single Mn adatom on clean InP(110)
functional: rev-vdW-DF2
remark: the same calculation in r2SCAN+rVV10 missed its lab check on barriers; the adatom is metastable, as it's lower once it enters or rearranges the surface; it may sink or react before it hops
Ed (hopping, second easiest direction): 1.138 eV